When zinc selenide [R3m] (on the lattice of ZnS) is calculated with PBEsol, the conduction-band effective mass is 0.12 m₀. As measured, unstrained ZnSe (zincblende) has an electron mass of 0.17 m_e (density-of-states). When ordered CdSe₀.₂Te₀.₈ [R3m] is calculated with r²SCAN+rVV10, the conduction-band effective mass is 0.10 m₀. We ran PBEsol on KLiSnN₂ [P4̄m2] (-0.5% biaxial strain in the (100) plane) and found that its conduction-band effective mass is 0.20 m₀. When Ga₂S₂Te [I4₁md] (+2.4% biaxial strain in the (001) plane, other dimensions held) is calculated with LDA (remark: doubtful), the conduction-band effective mass is 0.20 m₀. We ran vdW-DF2 on Ba₂ZnB₆O₁₂ [R3̄] and found that its conduction-band effective mass is 0.54 m₀. We ran revPBE on hexagonal cadmium telluride (+2% biaxial strain in the (0001) plane) and found that its conduction-band effective mass is 0.06 m₀. As measured, unstrained CdTe (F-43m) has an electron mass of 0.0963 m_e (polaron mass, at resonance energy 1.28 meV, cyclotron resonance). We ran PBE on ScGaO3 [R32] and found that its conduction-band effective mass is 0.43 m₀. We ran SCAN on Mg₂TiGeO₆ [R3] (-1.6% uniaxial strain along [0001]) and found that its conduction-band effective mass is 1.52 m₀. We ran PW91 on titanium orthosilicate [F4̄3m] (+2.4% shear strain between [110] and [001]) (remark: doubtful) and found that its conduction-band effective mass is 3.78 m₀. When Zn3SeTe2 [P3m1] is calculated with LDA, the conduction-band effective mass is 0.08 m₀. We ran r²SCAN on a two-dimensional structure of ordered SnSe₀.₅Te₀.₅ (+2% biaxial strain in its plane) (remark: doubtful) and found that its conduction-band effective mass is 0.11 m₀. We ran PBE on Cs₂PbF₆ [Fm3̄m] (at 2 GPa) and found that its conduction-band effective mass is 1.07 m₀. When TiSiC2 [P3m1] is calculated with PBE (remark: doubtful), the conduction-band effective mass is 0.80 m₀. We ran PBE+D3 on Al5NP4 [Imm2] (-1.6% uniaxial strain along [010]) and found that its conduction-band effective mass is 0.43 m₀. We ran PBE+D3(BJ) on AuGaCl₄ [C2/m] and found that its conduction-band effective mass is 0.43 m₀. When silica [P6₄22] (+1.5% uniaxial strain along [1-100]) is calculated with GLLB-SC, the conduction-band effective mass is 0.56 m₀. Experiment gives SiO2 (amorphous) an electron mass of 0.5 m_e (film, tunnelling effective mass, thermally grown thin oxide, Fowler-Nordheim tunnelling).